At the DD-RSH-CAM level, a neutral Se-on-B antisite in BPSe4 (space group I-4, no. 82) (30-atom cell) shows a calculated energy of the lowest unoccupied state relative to the highest occupied state of 0.841 eV.

At the r²SCAN level, a neutral Ga-on-Sb antisite (site 7 of 7) in In6GaSb7 (space group P1, no. 1) (28-atom cell) shows a calculated energy of the lowest unoccupied state relative to the highest occupied state of 0.000 eV.